First-principles data

Compound; Space group; Case; Method; Electron effective mass m* [m0]
triclinic Ga₄AlN₃As₂; P1; -; DFT-PBEsol; 0.09
α-ZrI₂; -; nanosheet, 2-layer stack; DFT (LDA); 0.59
tetragonal LiBS₂; I4̄2d; -; rMS-RPBEl; 0.43
monoclinic CaBa₂B₂S₆; C2/m; -; DFT-PBEsol; 0.79